Computed values

| Crystal | System | Theory | Remark | Average bond length of Zr [Å] |
|---|---|---|---|---|
| Ca-doped tetragonal (P42/nmc) Hf₀.₅Zr₀.₅O₂ with Ca on 6.25% of cation sites and compensating vacancies on 3.12% of O sites | film constrained in plane to the (111) net of the polar phase, biaxially strained by 0%, own lowest-energy orientation, alloy modeled by one Hf₁₅Zr₁₅Ca₂O₆₂ SQS | r2SCAN+rVV10 | the tetragonal cell is distorted, and is tetragonal only on average | 2.161 |
| P21/c ZrO₂ with 3.12% of the cations replaced by Be, charge-balanced by O vacancies at 1.56% site concentration | film constrained in plane to the (111) net of the polar phase, biaxially strained by 0%, own lowest-energy orientation, alloy modeled by one Zr₃₁BeO₆₃ SQS | r2SCAN+rVV10 | the monoclinic phase is strongly distorted | 2.131 |